Computed values

Calculations on NZr3 in Cmmm, #65 with r²SCAN yield a total magnetic moment per atom of 0.00 μB per atom.